| Crystal | Theory | Remark | Thermochemical reaction threshold ΔE(0 K) [eV] |
|---|---|---|---|
| the gas-phase dissociative electron attachment e⁻ + GeBrI → GeBr + I⁻ | r2SCAN-D4//ωB97X-D3(BJ) | not checked against measurements | -0.21 |